At the GGA-PBE level, the point defect W_{Ti} (next to 6 Se) in ordered TiS₀.₅Se₁.₅ in P3m1 (sublattice concentration 1/8) (remark: doubtful: it includes the strain energy of another functional's geometry) shows a substitution energy E_sub of 2.26 eV.

According to DFT-LDA, the point defect Al_{Si} in ordered Sn₀.₂₅Si₀.₂₅Ge₀.₅ in R3m (sublattice concentration 1/7) has a substitution energy E_sub of -0.16 eV.

At the PET-OMat-S (machine-learned potential) level, Zn substituting for Co in fluorite-type CoSi2 in Fm-3m (1 in 8) shows a substitution energy E_sub of 2.32 eV.

According to r²SCAN, the point defect In_{Cd} (site 3 of 5) in ordered CdS₀.₈Se₀.₂ in Cm (sublattice concentration 1/15) (remark: doubtful: it includes the strain energy of another functional's geometry) has a substitution energy E_sub of 0.89 eV.

At the GGA-PBE level, the point defect Ga_{Pt} in NiAs-type PtSb in P6₃/mmc (sublattice concentration 1/16) shows a substitution energy E_sub of 0.84 eV.

According to GGA-PBE, the point defect Rb_{Ba} in intermetallic BaAl₄ in I4/mmm (sublattice concentration 1/5) (remark: doubtful: it includes the strain energy of another functional's geometry) has a substitution energy E_sub of 1.70 eV.

According to WC, the point defect Pb_{Al} (site 3 of 5) in GaAl₅P₃As₃ in P3m1 (sublattice concentration 1/20) (remark: doubtful: it includes the strain energy of another functional's geometry) has a substitution energy E_sub of 2.37 eV.

At the PW91 level, the point defect Al_{Si} (site 1 of 2) in Ge₂Si in P3m1 (biaxial ε_∥ = +4.5% in (0001) ({111} in cubic indices), 1/8 substitution) (remark: doubtful: it includes the strain energy of another functional's geometry) shows a substitution energy E_sub of 0.13 eV.

At the GGA-PBE level, the point defect P_{S} in cobalt antimony sulfide (CoSbS) in P2₁3 (sublattice concentration 1/8) (remark: doubtful: it includes the strain energy of another functional's geometry) shows a substitution energy E_sub of 0.64 eV.

At the rSCAN level, the point defect Hg_{Al} (next to 3 As and 1 P) in ordered AlP₀.₅As₀.₅ in P3m1 (sublattice concentration 1/18) (remark: doubtful: it includes the strain energy of another functional's geometry) shows a substitution energy E_sub of 2.51 eV.

At the r²SCAN level, O substituting for N (site 1 of 8) in Ge5HfN8 in Pm (1 in 16) (remark: doubtful: it includes the strain energy of another functional's geometry) shows a substitution energy E_sub of -0.76 eV.

According to PBE+D3(BJ), the point defect Pb_{Ga} in ordered In₀.₅Ga₀.₅Te in P6̄m2 (sublattice concentration 1/8) has a substitution energy E_sub of 1.02 eV.

According to GGA-PBEsol, the point defect Lu_{Y} in intermetallic GdYPt₂Bi₂ in R3m (sublattice concentration 1/4) has a substitution energy E_sub of 0.25 eV.

At the r²SCAN level, the point defect Mg_{Ga} in In₂GaAlSb₄ (indium gallium aluminum antimonide) in P4̄m2 (sublattice concentration 1/4) shows a substitution energy E_sub of 0.07 eV.

At the PBE+D3(BJ) level, V substituting for Ti in TiAsCl in P3m1 (under -1% of biaxial strain in the (0001) plane, 1 in 9) shows a substitution energy E_sub of 1.44 eV.

According to GGA-PBEsol, the point defect Ga_{Fe} in HFeO₂ in Pmn2₁ (sublattice concentration 1/8) has a substitution energy E_sub of -1.14 eV.

According to GGA-PBE, the point defect Cr_{Fe} (site 1 of 2) in intermetallic NiFe in Cmmm (sublattice concentration 1/18) (remark: doubtful) has a substitution energy E_sub of 0.20 eV.

According to DFT-LDA, Li substituting for Mg in hcp Mg in P63/mmc (1 in 36) (remark: doubtful: it includes the strain energy of another functional's geometry) has a substitution energy E_sub of -0.10 eV.

According to GGA-PBEsol, the point defect In_{Si} in ordered Si₀.₅Ge₀.₅ in Pmma (sublattice concentration 1/16) (remark: doubtful: it includes the strain energy of another functional's geometry) has a substitution energy E_sub of 0.86 eV.

At the AM05 level, the point defect Ta_{Ti} in tausonite (strontium titanate) (sublattice concentration 1/8) (remark: doubtful: it includes the strain energy of another functional's geometry) shows a substitution energy E_sub of 0.65 eV.

According to GGA-PBE, the point defect Hf_{W} in tungsten digermanide (WGe₂) in Immm (1-in-9 doping, with +0.8% equibiaxial strain parallel to (100)) has a substitution energy E_sub of -1.20 eV.

At the r2SCAN+rVV10 level, the point defect P_{Te} (next to 3 Sb) in GST124 (GeSb₂Te₄) in R3m (sublattice concentration 1/16) shows a substitution energy E_sub of 0.63 eV.

At the PET-OMAD-S+D3(BJ) (machine-learned potential) level, the point defect S_{P} in zinc-blende aluminum phosphide in F4̄3m (sublattice concentration 1/27) shows a substitution energy E_sub of -1.13 eV.

At the r²SCAN level, Mg substituting for Ag (site 4 of 4) in Ag9In2Sn in P2/m (1 in 18) shows a substitution energy E_sub of -0.38 eV.

According to vdW-DF-C09, Sn substituting for Ga (site 4 of 4) in Ga4TeSeS2 in P3m1 (1 in 16) (remark: doubtful: it includes the strain energy of another functional's geometry) has a substitution energy E_sub of 1.33 eV.

According to r²SCAN, the point defect As_{Sb} in A15 Nb₃Sb (sublattice concentration 1/8) has a substitution energy E_sub of -0.14 eV.

According to r²SCAN, Se substituting for N (site 7 of 8) in GeSi5N8 in Pm (1 in 16) (remark: doubtful) has a substitution energy E_sub of 6.51 eV.

At the SevenNet-l3i5 (machine-learned potential) level, the point defect Fe_{Be} in CsCl-type BeCo (sublattice concentration 1/16) shows a substitution energy E_sub of 1.22 eV.

According to PET-OMat-S (machine-learned potential), the point defect Pb_{Cu} in chalcopyrite copper gallium diselenide (1-in-8 doping, with -1.6% equibiaxial strain parallel to (001)) has a substitution energy E_sub of 1.52 eV.

According to SevenNet-l3i5+D3(BJ) (machine-learned potential), Ti substituting for Y (site 2 of 2) in cubic Y2O3 in Ia-3 (1 in 16) has a substitution energy E_sub of 2.14 eV.

At the r2SCAN+D3(BJ) level, I substituting for Te (next to 2 Hf and 1 Ta) in HfTaTe4 in P2/m (1 in 16) shows a substitution energy E_sub of -0.28 eV.

At the GGA-PBEsol level, La substituting for Sr in Sr2TiNbO6 in I4/m (1 in 6) shows a substitution energy E_sub of -0.17 eV.